First-principles data

## orthorhombic Hf0.5Zr0.5O2 between TiN(111) electrodes, Ti vacancy (in the electrode's outer plane that the polarization points towards; nearest its centre are Zr at 0.2 Å, N at 2.1 Å and N at 2.2 Å) in a stack
PBEsol on r²SCAN geometries results
remark: atoms' shifts narrowly missed their lab check; one small model of the interface; atoms move off their sites; the stack's own moments are left out
initial-state Zr 3d binding-energy shift caused by the defect (one atom 0.2 Å from the defect's centre): -1.80 eV
initial-state N 1s binding-energy shift caused by the defect (one atom 2.1 Å from the defect's centre): -0.09 eV
initial-state N 1s binding-energy shift caused by the defect (one atom 2.2 Å from the defect's centre): -0.06 eV
initial-state N 1s binding-energy shift caused by the defect (one atom 2.4 Å from the defect's centre): -0.58 eV
initial-state O 1s binding-energy shift caused by the defect (one atom 2.4 Å from the defect's centre): -0.08 eV
initial-state Ti 2p binding-energy shift caused by the defect (mean over 2 atoms 2.9 Å from the defect's centre, the 3rd highest in value of 3 sorts there): -0.29 eV